Simulation summary

rev-vdW-DF2 predicts that H substituting for one Co atom 1.9 Å beneath the (0001) surface of ferromagnetic Co (including vacancy formation, with H sitting at the side of the vacancy) has a vertical position of H above the clean surface's outermost atoms of -3.01 Å, a H displacement from the ideal lattice site of 1.07 Å, a minimum H–Co interatomic distance of 1.71 Å, an AIM atomic charge q_H of -0.18 e, a Δm_tot of the slab of -1.9 Bohr magnetons and a max. host atom displacement of 0.07 Å.
rev-vdW-DF2 predicts that subsurface interstitial H under the Si-terminated Mo3Si(110) surface (the most weakly bound atom of an adsorbed layer of 10.3 H atoms/nm² (7 per cell), with the others left on the surface, most stable site up to 2.15 Å deep) has a vertical position of H above the clean surface's outermost atoms of -1.21 Å, a minimum H–Mo interatomic distance of 1.87 Å, a r(H···H) to the closest other H in the layer of 2.65 Å and an AIM atomic charge q_H of -0.42 e.
rev-vdW-DF2 predicts that H/NiAl(100) (Al-terminated surface) (H adlayer at 10.6 at./nm² (7 at./cell), energetically preferred site of the most weakly held atom, rest of the layer still on the surface) has a vertical position of H above the clean surface's outermost atoms of 1.64 Å, a minimum H–Al interatomic distance of 1.60 Å, a r(H···H) to the closest other H in the layer of 2.81 Å and an AIM atomic charge q_H of -0.63 e.